Within DFT-r2SCAN, Br1 Ca2 H3 (P-3m1, No. 164) is found to have a H 1s PDOS per atom integrated over occupied states of 1.7, an occupied H 1s band center relative to the valence band maximum of -3.71 eV, a Br 4p PDOS per atom integrated over occupied states of 5.7 and an occupied Br 4p band center relative to the valence band maximum of -5.07 eV.
Within DFT-r2SCAN, N2 Ra1 Th1 (P63/mmc, No. 194) is found to have a volume of 20.5 Å^3/atom.
Within r2SCAN + spin-orbit coupling, ordered Rb1.5Na0.5CeTe3 (C2/m, No. 12) is found to have a hole-band spin splitting of 0.00 meV, a VB spin-splitting coefficient α of 0.00 eV Å, a spin splitting of the conduction band of 0.00 meV and a spin-splitting coefficient α for conduction electrons of 0.00 eV Å.
Within r2SCAN+rVV10, C2H10ClN2O2P (P21, No. 4) is found to have an E_hull of 89 meV per atom, an energy of cohesion of 3.94 eV/atom and a D_calc of 1.73 g/cc.
Within r2SCAN+rVV10 shifted to the HSE06 gap, RbCaAlTe3 (Cmcm) is found to have a real part of the refractive index for E ∥ a at 589 nm of 2.52, an index of refraction for b-polarized light (589 nm) of 2.45 and an index of refraction for c-polarized light (589 nm) of 2.54.
CaLa2Ag6 (P6/mmm) was studied in DFT-r2SCAN, where its partial DOS of Ca 3d states at E_F per eV and Ca atom equals 0.54, its partial DOS of La 5d states at E_F per eV and La atom equals 1.57, its partial DOS of La 4f states at E_F per eV and La atom equals 0.18 and its partial DOS of Ag 4d states at E_F per eV and Ag atom equals 0.046.
Within DFT-r2SCAN, As4 Hf1 Pd4 Ti1 Zr1 (Pm, No. 6) is found to have a density of states at the Fermi level with spin-orbit coupling of 0.13 per eV per atom.
Within DFT-r2SCAN, Hf2 Mg1 Zr1 (P4mm, No. 99) is found to have an interstitial electron count per f.u. of 0.04.
In1 Pt2 Rh1 Sn2 Y3 (Amm2, No. 38) was studied in DFT-r2SCAN, where its In 5s PDOS per atom integrated over occupied states equals 1.1, its normalized first moment of the occupied In 5s projected density of states about E_F equals -5.94 eV, its In 5p PDOS per atom integrated over occupied states equals 2.3, its normalized first moment of the occupied In 5p projected density of states about E_F equals -2.48 eV, its Sn 5s PDOS per atom integrated over occupied states equals 1.3 and its normalized first moment of the occupied Sn 5s projected density of states about E_F equals -7.89 eV.
Cu1 F1 O3 Ta1 (P-1, No. 2) was studied in DFT-r2SCAN, where its net magnetic moment μ equals 0.00 μ_B/atom.
Within r2SCAN+rVV10, Ag1 Ba1 S1 Te2 Y1 (Cmcm, No. 63) is found to have a mean net atomic charge of Ag from Bader analysis of 0.12 e, a mean net atomic charge of Ba from Bader analysis of 1.43 e, a mean net atomic charge of Y from Bader analysis of 1.92 e, a mean net atomic charge of Te from Bader analysis of -1.13 e and a mean net atomic charge of S from Bader analysis of -1.22 e.
Within r2SCAN+rVV10, Ca1 Ga1 La2 N1 (P4/mmm, No. 123) is found to have an electronic density of states at the Fermi level N(E_F) of 0.32 per eV per atom.
Ag7 Mg1 Sb2 Zn2 (Cmmm, No. 65) was studied in DFT-r2SCAN, where its density of states at the Fermi level with spin-orbit coupling equals 0.28 per eV per atom.
PbSe (Pm-3m) was studied in r2SCAN+rVV10, where its shear modulus of elasticity equals 17.0 GPa, its modulus of elasticity equals 46.5 GPa, its transverse contraction ratio equals 0.37, its D_calc equals 9.09 g/cc, its bulk modulus B equals 57.6 GPa and its universal anisotropy index A^U equals 4.7. When PbSe (Fm-3m) is measured, the shear modulus is 25.4 GPa, the Young's modulus is 65.2 GPa (300 K, from measured sound speeds, ultrasonic pulse-echo), the Poisson's ratio is 0.27 (polycrystal) and the density is 8.27 g/cm³ (theoretical (fully dense) density). When PbSe (clausthalite, Fm-3m) is measured, the bulk modulus is 54 GPa.
Within DFT-r2SCAN, 119Sn Mössbauer spectroscopy of Cr1 O4 Sn1 (C2/m, No. 12) is found to have a Sn isomer shift δ (vs. CaSnO3 or SnO2) of 0.10 mm/s, a tin quadrupole splitting Δ of 0.42 mm/s, an electric field gradient (EFG) V_zz at tin nuclei of -4.79 ×10²¹ V/m² and an EFG asymmetry parameter η at the Sn site of 0.53.
Al1 Mn1 Pd6 (P4/mmm, No. 123) was studied in DFT-r2SCAN, where its Drude plasma frequency equals 5.13 eV, its v_F,rms equals 4.27 ×10⁵ m/s, its electrical resistivity times electron MFP equals 9.57 ×10⁻¹⁶ Ω m², its minimum plasma energy ħω_p equals 5.01 eV, its maximum Drude plasma frequency equals 5.19 eV and its figure of merit ρλ along the optimal transport axis equals 9.56 ×10⁻¹⁶ Ω m².